Computed values

rev-vdW-DF2 with spin-orbit coupling run on bilayer α-In₂Se₃ with AbBcA BaCcB stacking (tetrahedral sides facing away from each other), at +4% biaxial strain, sites lettered from the bottom, anions in capitals (remark: not checked against measurements; rough, as the gap is nearly or fully closed) finished: valence band edge Ev relative to the upper vacuum level (at fractional position 0.48 along the line from Γ to K) = -5.213 eV, share of the VBM partial charge density in layer 1 from the bottom = 51 %, share of the VBM partial charge density in layer 2 from the bottom = 49 %, EC(Γ) − E_vac,top = -5.171 eV, layer-projected weight of the conduction band minimum (CBM) on layer 1 from the bottom = 51 %, layer-projected weight of the conduction band minimum (CBM) on layer 2 from the bottom = 49 %